- isolated system of one neutral boron atom and one neutral strontium atom, most stable electronic state found, E = 0 for the dissociated atoms: scalar-relativistic CCSD(T) (remark: not checked against measurements) interaction energy at a separation of 0.4 Å 828.3 eV, interaction energy at a separation of 0.45 Å 602.3 eV, interaction energy at a separation of 0.5 Å 448.8 eV, interaction energy at a separation of 0.6 Å 266.7 eV, interaction energy at a separation of 0.7 Å 168.6 eV, interaction energy at a separation of 0.8 Å 108.3 eV
- Si dangling bond (back-bonded to two Ge and one Si) near the HfO$_{2}$/SiO$_{2}$/Si$_{0.75}$Ge$_{0.25}$(001) interface with Si$_{0.75}$Ge$_{0.25}$ strained to Si, 0.6 Å into the Si0.75Ge0.25 from interface 4, the lower (001) face of Si0.75Ge0.25 against SiO2, total charge 0, reaction: Si• + HF → Si-F + H: r2SCAN + transition-state theory with a kT/h prefactor (remark: one path at one site in one model; a route with other bond changes is lower; the released atom ends up bonded, not free; not checked against measurements) lg(k$_{f}$/s⁻¹), ZPE-corrected, at 125 °C -4.0, lg(k$_{f}$/s⁻¹), ZPE-corrected, at 400 °C 3.1, log10 of the backward rate constant in s⁻¹, including ZPE correction, at 125 °C -7.1, log10 of the backward rate constant in s⁻¹, including ZPE correction, at 400 °C 1.3
- gaseous Pb(OH)4⁻, doublet, anion of: tetrahydroxolead: ωB97X-D3(BJ) Pb Hirshfeld charge 0.45 e, lowest net charge (Hirshfeld) on an individual hydroxido ligand -0.37 e, most positive Hirshfeld (stockholder) charge on a coordinated OH group -0.35 e, net Hirshfeld spin population at the Pb site 0.37, minimum Hirshfeld spin population on an OH ligand 0.06, highest net Hirshfeld spin carried by any one hydroxo (OH) group 0.26
- gaseous NbCl5(PH3)⁻, doublet, anion of: pentachloro(phosphine)niobium: ωB97X-D3(BJ) Nb Hirshfeld charge 0.49 e, lowest Cl Hirshfeld atomic charge -0.36 e, maximum Hirshfeld partial charge among the Cl atoms -0.28 e, Hirshfeld (stockholder) charge on the phosphane ligand 0.11 e, net Hirshfeld spin population at the Nb site 0.77, lowest Hirshfeld spin population (N$_{α}$ − N$_{β}$) on one Cl atom 0.00
- Ir(CH$_{3}$)(CO)$_{3}$* dissociation into Ir(CO)$_{3}$* and CH$_{3}$* on the Al/Ir-terminated IrAl(110) surface: harmonic transition-state theory on r2SCAN+rVV10//rev-vdW-DF2 (remark: the same calculation in rev-vdW-DF2 missed its lab check on barriers) lg(k$_{fwd}$/s⁻¹) at 200 °C 2.0, lg(k$_{fwd}$/s⁻¹) at 300 °C 3.9, lg(k$_{fwd}$/s⁻¹) at 400 °C 5.3, log10 of the backward rate constant in site⁻¹ s⁻¹ at 300 °C and unit coverages 1.9
- ZrO$_{2}$ in the monoclinic P21/c phase with cation-site fractions of 6.25% Y and 6.25% Sc and a compensating O-site vacancy fraction of 3.12%, fully relaxed, single Zr$_{28}$Y$_{2}$Sc$_{2}$O$_{62}$ SQS: LDA mean static dielectric constant at fixed strain 18.7, smallest principal component of the clamped static dielectric tensor 16.3, intermediate principal static dielectric constant at constant strain 19.1, maximum principal static dielectric constant, strain-clamped 20.9
- polar orthorhombic HfO$_{2}$ (space group 29) with cation-site Sr at 3.12% and compensating O vacancies on 1.56% of the O sublattice, (111) film, in-plane biaxial strain -1%, a single quasi-random Hf$_{31}$SrO$_{63}$ configuration: r2SCAN+rVV10 (remark: not checked against measurements) mean static dielectric constant at fixed strain 20.5, κ along the surface normal of the film (static, fixed strain) 21.5, ε$_{∞}$ (mean) 4.69, κ along the long axis a (static, fixed strain) 18.4, clamped static relative permittivity along b 21.4, ε$_{33}$^S (static, polar axis c) 21.5
- dissociative electron ionisation of an isolated CoH(CO)$_{4}$ molecule giving neutral Co(CO)$_{4}$, H⁺ and 2 outgoing electrons: B2GP-PLYP-D3(BJ)//ωB97X-D3(BJ) (remark: not checked against measurements; the double hybrid and the other functionals disagree; spin-contaminated) thermodynamic threshold (T = 0 K) 17.55 eV
- H-precovered 4H-SiC(000$\bar{1}$) surface with bilayer steps, bare only where the reaction needs open sites, reaction CH3* + H* → CH2* + H2(g) (elimination from an adsorbed fragment; the group's H leaves with the other site's H, and its C atom bonds to that site) at an atom of a step's edge and the lower terrace's nearest (Si-CH3 and C-H), 2.62 nm² slab cell: RPBE//r2SCAN+rVV10 (remark: not checked against measurements) reaction energy including product desorption 2.24 eV, reaction energy to the adsorbed products, before desorption 2.25 eV, desorption energy E$_{des}$ (gaseous product) -0.01 eV
- substitutional Ge at a site 0.7 Å below the Ru(10$\bar{1}$0) surface, optimized geometry has Ge off its nominal site: rev-vdW-DF2 (remark: this method missed its lab check on pure metals) substitutional energy of Ge at the Ru site (μ_Ge and μ_Ru from the pure solids) -1.26 eV, segregation energy E$_{seg}$ with respect to the same type of site at a depth of 4.6 Å (negative if this site is favoured) -1.59 eV
- amorphous HfO2 with 6.7 OH per nm², C atom (in CH2O; bonded to 2 H and O, and to O of the surface) of reacted HCHO (turned into CH3O2 (with OH from the slab, on Hf)), coverage 0.84 per nm²: r2SCAN+rVV10 (remark: one small patch, and a learned potential made the glass; other products may be lower) shortest C-H bond distance 1.09 Å, length of the longest carbon–hydrogen bond 1.10 Å, r(C-O) 1.42 Å, C–O bond length to the surface 1.39 Å, vertical position with respect to the top non-H surface atom prior to adsorption -0.6 Å
- free-standing monolayer 1T-HfSe2: HSE06 calculated forbidden energy gap 1.36 eV
- gas-phase dissociation BMe2Br → BMe2 + Br: PBE0-D3(BJ)//ωB97X-D3(BJ) (remark: not checked against measurements) bond dissociation energy D_0 4.51 eV
- hydrogen-terminated Ge(001)-2×1 surface, reaction Si2H6(g) + H* → SiH3* + SiH4(g) (exchange with a surface group; the two bonds swap partners) at a surface Ge atom, 2.56 nm² slab cell: transition-state theory on HSE06-D3(BJ)//r2SCAN+rVV10 (remark: not checked against measurements) log10 of the gas-surface reaction rate in s⁻¹ per free site at a reactant gas pressure of 1 Torr and 300 °C -12.4, log10 of the gas-surface reaction rate in s⁻¹ per free site at a reactant gas pressure of 1 Torr and 400 °C -10.0, log10 of the gas-surface reaction rate in s⁻¹ per free site at a reactant gas pressure of 1 Torr and 500 °C -8.3, log10 of the surface reaction rate constant in s⁻¹, starting from the adsorbed state, at 300 °C -6.3, log10 of the surface reaction rate constant in s⁻¹, starting from the adsorbed state, at 400 °C -3.4, log10 of the surface reaction rate constant in s⁻¹, starting from the adsorbed state, at 500 °C -1.2
- the reaction CH3CH2CH2CH* → CH3CH2CH2C* + H* on Sc/Si-terminated ScSi(010) (axes c < a < b): r2SCAN+rVV10//rev-vdW-DF2 (remark: not checked against measurements; the program warned about an electronic state) ΔE$_{rxn}$ (species adsorbed separately) -0.17 eV
- In-Ga-Zn oxide (amorphous, 5:1:3 metal atomic ratio), O atom (bonded to 3 In and 1 Zn; 3.33 Å from the defect) at an O vacancy (charge +2; the missing O was bonded to 2 In and 1 Zn; nearest metals Zn at 2.2 Å, In at 2.3 Å, In at 2.7 Å, Zn at 3.2 Å and In at 3.3 Å): r2SCAN (remark: such values missed their lab check; a learned potential made the glass) oxygen-17 quadrupolar coupling C_Q 3.38 MHz, EFG asymmetry parameter η 0.73
- the reaction Rh(C2H4)2Cp(g) + 20 O3(g) → Rh(s) + 9 CO2(g) + 9/2 H2(g) + 20 O2(g) + 2 H2O(g): CCSD(T) with measured sublimation enthalpies reaction enthalpy ΔH at T = 298 K -73.85 eV
- 6-atom Co cluster on bare W-terminated WC(0001), best structure from the search, no reaction with the substrate: RPBE (remark: the same calculation in r2SCAN+rVV10 missed its lab check; a larger cell may hold a lower, longer shape) E$_{b}$/n relative to isolated adatoms (positive = attractive) 0.21 eV, adatom detachment energy (one atom, final state an isolated adatom) 0.55 eV, energy per atom relative to the bulk metal 0.17 eV, average energy per atom needed to remove all atoms of the cluster from the surface to vacuum as free atoms 4.18 eV, fragmentation energy into adsorbed clusters of 4 and 2 atoms 1.08 eV, fragmentation energy into adsorbed clusters of 3 and 3 atoms 0.72 eV
- the reaction SiF2I2* → SiFI2* + F* on Si-terminated C54-TiSi2(111): harmonic transition-state theory on optB88-vdW//rev-vdW-DF2 (remark: the same calculation in rev-vdW-DF2 missed its lab check on barriers; a lower path, on which other bonds change too, may exist; only an estimate, as no saddle converged) lg(k$_{fwd}$/s⁻¹) at 200 °C 5.3, lg(k$_{fwd}$/s⁻¹) at 300 °C 6.7, lg(k$_{fwd}$/s⁻¹) at 400 °C 7.7, log10 of the backward rate constant in site⁻¹ s⁻¹ at 300 °C and unit coverages 1.8, log10 of the reactive uptake coefficient per gas-surface collision at T = 300 °C -5.7
- aqueous-phase ligand substitution step [Zr(OH)$_{2}$(H$_{2}$O)$_{6}$]²⁺ + C$_{2}$H$_{4}$O$_{2}$ ⇄ [Zr(C$_{2}$H$_{3}$O$_{2}$)(OH)(H$_{2}$O)$_{6}$]²⁺ + H$_{2}$O, ligand, in any protonation state: acetate: PBE0-D3(BJ)/SMD//B3LYP-D4 with no outer waters (remark: not checked against measurements, and ωB97M-V/SMD's mean absolute error on binding constants is 8.1 log units) log10 equilibrium constant (25 °C) 1.9
- SiF$_{2}$CH$_{3}$ on the Si-terminated PtSi(011) surface (axes b < a < c): RPBE//rev-vdW-DF2 (remark: the same calculation in rev-vdW-DF2 missed its lab check) reaction energy of formation from gaseous CH$_{4}$, SiH$_{4}$, HF and H$_{2}$ -2.49 eV
- [Te(OH)$_{3}$(H$_{2}$O)$_{2}$]⁺(aq), distorted square-pyramidal environment, total spin 0: ωB97M-V/SMD//B3LYP-D4 with no outer waters IAO charge on Te 2.15 e, IAO charge per coordinated OH group (avg.) -0.45 e, average IAO charge per water ligand 0.10 e, q$_{IAO}$(most positive H) 0.429 e
- cubic Ni$_{3}$Si (Pm$\bar{3}$m), one F atom captured by the Si monovacancy, F coordinated by 12 Ni, vacancy formation energy included, F referenced to F$_{2}$ gas and removed Si to elemental Si: r2SCAN (remark: not checked against measurements; it has a very soft mode at the vacancy, so its vibrations are rough) heat of solution with zero-point correction 2.48 eV
- NbBe2 (Fd-3m), r2SCAN structure: HSE06 + Boltzmann transport with a constant mean free path (remark: not checked against measurements) Δρ$_{⊥}$/ρ$_{0}$ (orbital, averaged over three axes, Bλ = 100 T·nm) 1.3 %, Δρ$_{⊥}$/ρ$_{0}$ (orbital, averaged over three axes, Bλ = 1000 T·nm) 55 %, ordinary (orbital) longitudinal magnetoresistance averaged over three axes at a field–mean-free-path product of 100 T nm 0.89 %, ordinary (orbital) longitudinal magnetoresistance averaged over three axes at a field–mean-free-path product of 1000 T nm 21 %